First-principles data

PET-OMat-S (machine-learned potential) run on NiFe (Pm-3m) (remark: doubtful: the cell and its end members may not have kept one structure) finished: energy of mixing from Fe and Ni in the Im-3m structure = 37.39 meV/atom